First-principles data

4H-carborundum, Rh_Si defect, 4H polytype, charge +1, on the Si site with 4 C at 1.89 to 1.90 Å by DFT-r2SCAN (remark: such values missed their lab check; the frozen core may make Si's shifts 10 to 20% too large) -> mean initial-state Si 2p binding energy shift of 11 atoms at 3.1 Å from the defect centre, relative to the pristine crystal 0.39 eV